{"formula": "Ca2La6CoRu", "sg": "Fm-3m", "xc": "r2SCAN", "d(log moment)/d(log volume)": 11.6, "hydrostatic bulk modulus [GPa]": 33.7}
{"formula": "Ti3In5", "sg": "Pmmm", "xc": "r2SCAN", "d(log moment)/d(log volume)": 4.37, "hydrostatic bulk modulus [GPa]": 84.8}
{"formula": "Fe3V(PO4)6", "sg": "R3", "xc": "r2SCAN+U", "d(log moment)/d(log volume)": 0.48, "hydrostatic bulk modulus [GPa]": 41.1}
{"formula": "La3AgC", "sg": "C2/m", "xc": "r2SCAN", "d(log moment)/d(log volume)": 2.51, "hydrostatic bulk modulus [GPa]": 39.6}
{"formula": "CuAu-I-type MnPt", "xc": "r2SCAN", "d(log moment)/d(log volume)": 0.46, "hydrostatic bulk modulus [GPa]": 180}
{"formula": "Y2CrAuC", "sg": "P4/mmm", "xc": "r2SCAN", "d(log moment)/d(log volume)": 0.76, "hydrostatic bulk modulus [GPa]": 104}
{"formula": "ZrMn2SiC", "sg": "Cmcm", "xc": "r2SCAN", "d(log moment)/d(log volume)": 2.59, "hydrostatic bulk modulus [GPa]": 159}
{"formula": "Y8IrAg2", "sg": "C2/m", "xc": "r2SCAN", "d(log moment)/d(log volume)": 1.22, "hydrostatic bulk modulus [GPa]": 57.6}
{"formula": "La2Cu2O5", "sg": "Ima2", "xc": "r2SCAN", "d(log moment)/d(log volume)": 0.91, "hydrostatic bulk modulus [GPa]": 144}
{"formula": "ScFeSi2", "sg": "Cmce", "xc": "r2SCAN", "d(log moment)/d(log volume)": 2.51, "hydrostatic bulk modulus [GPa]": 136}
{"formula": "FeTaO4", "sg": "Pnc2", "xc": "r2SCAN+U", "d(log moment)/d(log volume)": 0.07, "hydrostatic bulk modulus [GPa]": 207}
{"formula": "SmMn4Al8", "sg": "I4/mmm", "xc": "r2SCAN", "remark": "4f moments left out", "d(log moment)/d(log volume)": 1.37, "hydrostatic bulk modulus [GPa]": 94.0}
{"formula": "TaMnSi2", "sg": "Immm", "xc": "r2SCAN", "d(log moment)/d(log volume)": 3.45, "hydrostatic bulk modulus [GPa]": 194}
{"formula": "MnNb3S6", "sg": "P6322", "xc": "r2SCAN", "d(log moment)/d(log volume)": 0.37, "hydrostatic bulk modulus [GPa]": 70.5}
{"formula": "Sc2CoCu", "sg": "P4/mmm", "xc": "r2SCAN", "d(log moment)/d(log volume)": 1.40, "hydrostatic bulk modulus [GPa]": 97.3}
{"formula": "Ni2CrSe6", "sg": "C2/m", "xc": "r2SCAN+rVV10", "d(log moment)/d(log volume)": 0.44, "hydrostatic bulk modulus [GPa]": 41.3}